Computed values

At the r²SCAN with semicore states level, a Zn atom (bonded to 4 O at 1.99 to 2.14 Å) in a-InGaZnO<sub>4</sub> obtained at a quenching rate of 3 K ps⁻¹ (undefected host, quenched structure no. 2) (remark: such values missed their lab check; a learned potential made the glass) shows a ⁶⁷Zn C_Q of -7.7 MHz.